Compound	Symmetry	System	Method	Remark	Result
BaCaZn	P4/nmm	-	r2SCAN+rVV10	-	magnetic moment 0.02 μB per atom
CeCoIn5	P4/mmm	(112) facet, top layer 2 In, then CeCoIn	r²SCAN	-	tensile surface stress averaged over directions 1.2 N/m
CdS	P63mc	N on S's site, site 2b at 1/3 2/3 0.96, in the growth that favours it most	r2SCAN+rVV10 with HSE06 band edges	-	formation energy with Fermi level at valence band top (charge +3) 2.94 eV; formation energy with Fermi level at valence band top (charge +2) 3.00 eV; formation energy with Fermi level at valence band top (charge 0) 3.39 eV; formation energy with Fermi level at valence band top (charge -1) 4.09 eV
fluorite calcium fluoride	-	lanthanum–oxygen defect pair (La_Ca–O_F)	PBE0	the host may rearrange around La_Ca–O_F(-2)	transition level above valence band (0/-2) 9.67 eV
hexagonal gallium nitride	-	arsenic–carbon defect pair (As_N–C_Ga)	r²SCAN	As_N–C_Ga(+1) can rearrange into a lower defect; As_N–C_Ga can rearrange into a lower defect	metastable transition level above valence band (+2/+1) -0.32 eV
Sr6CaZr(BO3)6	R-3	Zr vacancy, in the growth that favours it most	r2SCAN with HSE06 band edges	-	formation energy with Fermi level in mid gap 0.90 eV
YIn3S6	P2_1/m	indium self-interstitial, in the growth that favours it most	r2SCAN with HSE06 band edges	further charges may be stable	formation energy with Fermi level at valence band top (charge +3) -2.67 eV; formation energy with Fermi level at valence band top (charge +2) -1.22 eV; formation energy with Fermi level at valence band top (charge +1) 0.26 eV; formation energy with Fermi level at valence band top (charge 0) 2.23 eV
ordered Mg0.5Zn0.5Se	Pmn2_1	lithium incorporated on the magnesium sublattice	r2SCAN+rVV10 with HSE06 band edges	further charges may be stable	emission width at 300 K (electron capture at charge 0) 0.40 eV
lithium tantalate	Pnma	titanium incorporated on the tantalum sublattice	r2SCAN with HSE06 band edges	-	unpaired electrons (charge +1) 0.00; unpaired electrons (charge 0) 1; unpaired electrons (charge -1) 0.00
bixbyite indium oxide	Ia-3	magnesium–nitrogen defect pair (Mg_In–N_O)	r²SCAN	-	metastable transition level above valence band (+3/+2) 0.05 eV; metastable transition level above valence band (+1/0) 1.63 eV; metastable transition level above valence band (0/-1) 1.38 eV
hexagonal boron nitride	-	Mg_i diffusion, charge state +2	HSE	-	migration barrier (within the (0 0 1) plane) 0.84 eV
PrOBr	P4/nmm	Se on Br's site	r2SCAN+rVV10 with HSE06 band edges	-	emission width at 300 K (electron capture at charge 0) 0.49 eV